Simulation summary

Formula, Space group, System, Theory, Result
CdZn₂BeTe₄, P-4m2, -, DD-r2SCANH with spin-orbit coupling, difference between the lowest direct and fundamental band gaps (E_dir − Eg) in DD-r2SCANH 0.00 eV
K₆MnZrTiO₄F₈, C2/m, -, r2SCAN+rVV10, shear modulus G 31 GPa; elastic modulus 82 GPa
TlAgO₂, P6₃/mmc, -, r2SCAN+rVV10, magnetic moment 0.00 μB per atom
BeSn₂O₅, Cmcm, -, HSE06, theoretical electronic band gap 3.78 eV
RbSbF₄ (111) surface, Ama2, -, r2SCAN, γ_surf 0.16 J m-2
Sr₈Zr₂Ta₁₉Fe₁₉Co₂Sb₂₁S₈, Imm2, gap: HSE06, "Meep, on r2SCAN with the gap of HSE06", mask-induced best-focus difference between two pitches 6.3 nm; image contrast of the mask's dense lines 94.6 %
ordered Cs₀.₂₅Rb₀.₇₅IrTaO₆, C2, -, r2SCAN, shear modulus G 79 GPa; elastic modulus 195 GPa
RuAs₄, C2/c, "wavelength: 980, thickness: 1000, diameter: 20, bias: 1, gap: HSE06, bands: hse06", "HSE06, with r2SCAN's spin-orbit correction", theoretical bandgap of the photodiode absorber 0.88 eV